Crystal, Space group, System, Theory, Workfunction [eV]
S1 Zr3, P4_2/n, (141) facet, DFT-r2SCAN, 3.7
Ag1 Cd8 Mg2, P4/mmm, (112) facet, DFT-r2SCAN, 3.9
Mg3Al, P63/mmc, (10-10) surface, DFT-r2SCAN, 3.7
Au3 Ni1 Sc4, P4/mmm, "(104) facet, non-spin-polarized", DFT-r2SCAN, 3.6